Computed values

formula  space group  system  method  remark  result
MgMn5Se6  C2/m  -  r²SCAN  -  vibrational free energy at 50 K 24 meV atom⁻¹; vibrational free energy at 100 K 19 meV atom⁻¹; vibrational free energy at 200 K -3 meV atom⁻¹; vibrational free energy at 298 K -38 meV atom⁻¹; vibrational free energy at 600 K -187 meV atom⁻¹; vibrational free energy at 1000 K -444 meV atom⁻¹
Au1 Cu3 S2  #1  -  r2SCAN with spin–orbit coupling  The undoped crystal's own electrons and holes change the coefficient by 10 μV/K or more up to 10¹⁸ per cm³ at 600 K and up to 10¹⁹ at 900 K, and the second set's often at heavier doping and lower temperature too. Those values, of which some even have their sign reversed, hang on the gap, and on giving electrons and holes the same relaxation time. r2SCAN usually makes a gap too narrow. HSE06 gives these bands a gap of 1.12 eV  undoped electrical conductivity over relaxation time along the third principal axis at room temperature 4.2e-05 ×10¹⁸ per Ω m s; undoped electrical conductivity over relaxation time along the third principal axis at 600 K 0.017 ×10¹⁸ per Ω m s; undoped electrical conductivity over relaxation time along the third principal axis at 900 K 0.18 ×10¹⁸ per Ω m s
Cu1 O14 P4 Ru2  #2  -  r²SCAN  -  cell volume per atom 12 Å3/atom
ordered Hf0.5Zr0.5O2  #2  600 K  r²SCAN  -  frequency at 50% cumulative lattice thermal conductivity 83 cm-1; frequency at 90% cumulative lattice thermal conductivity 383 cm-1
Ba1 La2 Se4  #63  -  r2SCAN+rVV10  -  c_V(298 K) 0.232 J/(g K)
F5 Na2 Ni1  #15  -  r2SCAN+U  -  vibrational free energy at 50 K 51 meV atom⁻¹; vibrational free energy at 100 K 49 meV atom⁻¹; vibrational free energy at 200 K 37 meV atom⁻¹; vibrational free energy at 298 K 16 meV atom⁻¹; vibrational free energy at 600 K -87 meV atom⁻¹; vibrational free energy at 1000 K -281 meV atom⁻¹
antiperovskite Li3OBr  Pm-3m  holes  r2SCAN with spin–orbit coupling  -  Seebeck coefficient at 900 K and a carrier concentration of 1e+18 cm⁻³ 861 uV/K; Seebeck coefficient at 900 K and a carrier concentration of 1e+19 cm⁻³ 663 uV/K; Seebeck coefficient at 900 K and a carrier concentration of 1e+20 cm⁻³ 465 uV/K; Seebeck coefficient at 900 K and a carrier concentration of 1e+21 cm⁻³ 272 uV/K
Sr2CdUO6  P21/c  -  r²SCAN  -  highest LO frequency of the IR-active modes 662 cm-1